{"formula": "UCs₂Br₆", "sg": "Fm-3m, No. 225", "xc": "PBEsol+U", "net magnetic moment [μB per atom]": 0.22}
{"formula": "CuNiPd (110)", "sg": "I4mm, No. 107", "case": "d_slab = 5.6 Å", "xc": "DFT (PBEsol)", "net magnetic moment [μB per atom]": 0.29}
{"formula": "IrCs₂FCl₅ (100)", "sg": "I4mm, No. 107", "case": "d_slab = 7.1 Å", "xc": "hybrid DFT (HSE06)", "net magnetic moment [μB per atom]": 0.11}
{"formula": "Ga₈Ru₅CoFe₂", "sg": "I4/mmm, No. 139", "xc": "DFT (r2SCAN)", "remark": "doubtful", "net magnetic moment [μB per atom]": 0.27}